Simulation summary

Al₂Sc (Fd3̄m, #227), stoichiometric crystal by r2SCAN + transition-state theory with r2SCAN vibrations (remark: this method missed its lab check on diffusion in compounds; a lower path may exist) => Ea of the formula-unit net-transport diffusivity (not tracer) at 300 °C 2.94 eV, log10 of the mass-transport (not tracer) diffusion coefficient of whole formula units in cm²/s at 100 °C -40.5, log10 of the mass-transport (not tracer) diffusion coefficient of whole formula units in cm²/s at 300 °C -26.7, log10 of the mass-transport (not tracer) diffusion coefficient of whole formula units in cm²/s at 400 °C -22.8, D0(formula unit), net transport, not tracer 0.2 cm²/s, ΔV* for diffusion of whole formula units (net transport, not tracer) 1.45 atomic volumes
Al₃Y (P6₃/mmc, #194), 0.2 at.% excess Y by RPBE + transition-state theory with r2SCAN vibrations (remark: the same calculation in r2SCAN missed its lab check on diffusion in compounds; a lower path may exist) => Ea(Df.u., ∥ c, 300 °C) for net transport of whole formula units, non-tracer 1.57 eV, log10 Dc of whole formula units (Dc in cm²/s, net transport along c, not tracer) at 100 °C -24.0, log10 Dc of whole formula units (Dc in cm²/s, net transport along c, not tracer) at 300 °C -16.5, log10 Dc of whole formula units (Dc in cm²/s, net transport along c, not tracer) at 400 °C -14.4